DFT results

With DFT (r2SCAN), we obtain for monoclinic AgF₆K₂Rb₃ (C2/m) an electron density of states mass of 0.60 m_e, an effective density of conduction states at 300 K of 1.2e+19 per cm³, a distance to the next conduction band of 2.80 eV, a hole mass of 31 m_e, a hole density of states mass of 30 m_e and an effective density of valence states at 300 K of 4.2e+21 per cm³. With DFT (r2SCAN), we obtain for cubic CuSbSe (P2₁3) a nearest neighbours (Cu–Se) of 2.57 Å and a nearest neighbours (Sb–Se) of 2.64 Å. Calculations on tetragonal AuCaMg (I4/mmm) with DFT (r2SCAN) yield an interband ε2 (0.5 eV) of 51, an interband ε2 (0.75 eV) of 64, an interband ε2 (1 eV) of 44, an interband ε2 (1.25 eV) of 29, an interband ε2 (1.5 eV) of 18 and an interband ε2 (2 eV) of 12. Calculations on AcMg3Sb3 (R-3) with r2SCAN+rVV10 yield a nearest neighbours (Mg–Sb) of 2.85 Å and a nearest neighbours (Ac–Sb) of 3.36 Å. Calculations on KAg2YF6 (R3) with hybrid DFT (HSE06) yield a calculated band gap of 4.25 eV. With DFT (r2SCAN), we obtain for Y6C3S2 (C2/m) a mean Bader charge (Y) of 1.71 e, a mean Bader charge (C) of -2.37 e and a mean Bader charge (S) of -1.58 e. With r2SCAN+U, we obtain for tetragonal CuGe₂O₇Ra₂ (P4̄2₁m) a field gradient Vzz (Ra) of -27.1 ×10²¹ V/m², a field gradient's asymmetry (Ra) of 0.58, a field gradient Vzz (Cu) of -19.6 ×10²¹ V/m², a field gradient's asymmetry (Cu) of 0.00, a quadrupole coupling size (Cu) of 104 MHz and a highest NQR line (Cu) of 52.2 MHz. With r2SCAN+rVV10, we obtain for the 237Np nuclear gamma resonance (NGR) spectrum of monoclinic K₂NpS₄Sc (P2/m) an isomer shift against NpAl2 (Np) of 18 mm/s.